Computed values

rev-vdW-DF2 gives CH<sub>2</sub>C(ads) → CHC(ads) + H(ads) on Al-terminated RuAl(100) (remark: not checked against measurements) a surface reaction energy ΔE, each adsorbate in its own cell of 0.17 eV.
ωB97M-V//r2SCAN+rVV10 predicts that the reaction O-SiMe2(NMe2)* + H2O → O-SiMe2(OH)* + HNMe2 (co-reactant's ligand exchange; following O-H* + SiMe2(NMe2)2 → O-SiMe2(NMe2)* + HNMe2; the grafted Si is bonded to one O of the surface) on hydroxylated α-Al<sub>2</sub>O<sub>3</sub>(0001) with 15.3 bridging OH/nm² (slab model with a 1.37 nm² lateral cell) (remark: not checked against measurements) has an adsorption energy before reaction (negative if bound) of -0.61 eV, a reaction energy from separated reactants to separated products of -0.31 eV, a reaction energy for the lowest-energy site found, between separated reactants and separated products of -0.49 eV, a reaction energy to the adsorbed product state, referenced to the separated reactants, before desorption of -0.86 eV and an energy of desorption of the gaseous product of 0.55 eV.
r2SCAN+rVV10 gives the etch step *IrF5 + *F → IrF6(g) (the Ir is an adatom, and takes F from the terrace) on F-covered Ir(111) (1.0 F atoms per nm² on the terrace) (periodic surface cell, 1.02 nm² in area) (remark: not checked against measurements; the open-shell product is less sure) an overall reaction energy to the desorbed products of 3.41 eV and a negative of the adsorption energy of the gaseous product in its most stable adsorbed form found of 2.72 eV.
ωB97M-V//ωB97X-D3(BJ) predicts that the gas-phase dissociative electron attachment e⁻ + Mg(OH)(OiPr) → Mg(OH) + OiPr⁻ (remark: not checked against measurements) has a thermodynamic energy threshold E<sub>thr</sub> at 0 K of 2.41 eV.
HSE06 (partly with r2SCAN force constants) + T-matrix and Boltzmann transport predicts that antimony at the indium position in GaInZnO<sub>4</sub> (R3m, no. 160) (ordered host, defect charge +2, carrier scattering of phonons omitted, direction-averaged) (remark: the same calculation in r2SCAN missed its lab check on dopants that give free carriers; the defect's scattering is probably a little low; the real, disordered material conducts heat much less well) has a phonon thermal conductivity at room temperature and a defect density of 1 × 10¹⁷ cm⁻³ of 25.4 W/(m·K), a lattice thermal conductivity κ<sub>L</sub> (300 K, 1e18 defects/cm³) of 25.4 W/(m·K), a lattice thermal conductivity κ<sub>l</sub> (300 K, 1e19 defects/cm³) of 25.1 W/(m·K), a lattice contribution to the thermal conductivity at room temperature with 1 × 10²⁰ defects per cm³ of 23.0 W/(m·K) and a κ<sub>lat</sub>(300 K) at a defect concentration of 1×10²¹ cm⁻³ of 15.9 W/(m·K).
rev-vdW-DF2 gives PH3 adsorbed on bare NiSi(010), in the setting Pnma, whose b is the shortest axis (coverage 0.89 per nm², intact) (remark: the thin slab distorts; the surface is metastable, as it has a lower form; at best metastable, as a reacted form is lower in r2SCAN+rVV10) a minimum P-Ni distance between adsorbate P and surface Ni of 2.21 Å.
rev-vdW-DF2 gives CH<sub>3</sub>NH<sub>2</sub>(ads) → CH<sub>2</sub>NH<sub>2</sub>(ads) + H(ads) on Si-terminated tetragonal MoSi<sub>2</sub>(112) (remark: this method missed its lab check; the barrier may be too low, as DFT didn't follow the whole path) a reaction barrier measured from the adsorbed reactant of 1.69 eV and a saddle-point energy with respect to the gaseous reactant of 0.43 eV.
DFT-PBEsol gives L12 Rh<sub>3</sub>Ta (Pm-3m, no. 221) (remark: not checked against measurements) a ballistic conductance per unit area across the (001) plane of 0.787 ×10¹⁵ S/m², a ballistic conductance per unit area across the (110) plane of 0.760 ×10¹⁵ S/m², a ballistic conductance per unit area across the (111) plane of 0.772 ×10¹⁵ S/m² and an orientation-averaged ballistic conductance per unit area of 0.774 ×10¹⁵ S/m².
ωB97M-V//r2SCAN+rVV10 gives the reaction Si3H8(g) → Si2H5* + SiH3* (dissociative adsorption; Si2H5 goes to the Ge atom and SiH3 to the Si atom) at the two atoms of one dimer (bare Si and bare Ge) on otherwise H-covered Si(001) with a (2×1) reconstruction (slab model with a 2.36 nm² lateral cell) (remark: r2SCAN+rVV10 missed its lab check on barriers) a forward reaction barrier from the adsorbed state of 0.37 eV, an E<sub>TS</sub> relative to separated reactants of -0.39 eV, a reverse activation barrier E<sub>a</sub>(rev) of 2.33 eV and an energetic span of the reaction path (largest rise from any state to a later one) of 0.37 eV.
DFT-r2SCAN gives the Σ67 (337)[1-10] symmetric tilt grain boundary in diamond-cubic Ge (remark: not checked against measurements; a lower structure may exist; may depend on the cell's size) a σ<sub>GB</sub> (grain boundary energy) of 0.560 J/m² and a boundary excess volume V<sub>xs</sub> per unit area of 0.42 Å.
DFT-HSE06 predicts that Si_Mo in Mo(110)/a-Al<sub>2</sub>O<sub>3</sub>/Mo(110) (O excess of 6.2 nm⁻²) (at interface 1, in the electrode monolayer next to the oxide, with 6 Mo–defect and 3 O–defect bonds, 8.9×10¹³ cm⁻²) (remark: one site in one model; only its sign was checked against measurements) has a shift in electron barrier height (positive if the EWF increases) of 0.23 eV.
LAK ΔSCF on r2SCAN geometries gives an O atom (bonded to 3 Hf at 2.08 to 2.21 Å; 2.0 Å from the defect's centre; 5.0 Å into the amorphous HfO2 from the electrode's outer plane) at an O vacancy (4.2 Å into the amorphous HfO2 from the electrode's outer plane) in a stack of TiN(001)–amorphous HfO<sub>2</sub>–TiN(001) junction with O added at an areal density of 5.2 nm⁻² (remark: atoms' shifts narrowly missed their lab check; one small model of the interface; the stack has a lower, rebuilt form; includes a wider rearrangement of the stack) an O 1s BE shift vs. the same atom without the defect of -0.09 eV.
rev-vdW-DF2 gives one Y atom on free-standing monolayer 1H-TaS2 with two S vacancies, one in each face and as close as they can be (at the transition state for passing through) a normal distance to the central plane of the 2D layer of 2.04 Å, an electrons lost by Y according to Bader charge analysis of 1.61 e, an atomic moment of yttrium by Hirshfeld analysis of 0.00 μ_B, a spin moment of the whole cell (N↑ − N↓) of 0 μ_B, a shortest Y-S distance of 2.70 Å and a shortest Y-Ta distance of 3.25 Å.
HSE06 on r2SCAN geometries predicts that an O atom (bonded to 2 In and 1 Ga; 3.20 Å from the defect) at interstitial H (charge -1; as H on metal; nearest metals In at 1.9 Å, In at 2.0 Å, Ga at 2.8 Å, In at 3.0 Å and In at 3.1 Å) in amorphous InGaZnO_x (In/Ga/Zn molar ratio 4/1/1) (remark: such values missed their lab check; a learned potential made the glass; usually not the lowest form at this charge) has an oxygen-17 quadrupolar coupling C_Q of 5.45 MHz.
HISS gives a vacancy of O in HfSiO4 (I41/amd) (net spin 0 μB at charge -2 and 1 μB at charge -3) (remark: the spin is unsure) a mass-weighted structural difference ΔQ = (Σ m<sub>i</sub> ΔR_i²)^½ between charge states -2 and -3 of 1.86 amu^½ Å and a maximum atomic displacement between charge states -2 and -3 of 0.12 Å.
PBE0-D3(BJ)//ωB97X-D3(BJ) gives the gas-phase ion-pair formation e⁻ + SiMe2(nPr) → SiMe(nPr)⁺ + CH3⁻ + e⁻ (remark: not checked against measurements) a thermodynamic energy threshold E<sub>thr</sub> at 0 K of 10.12 eV.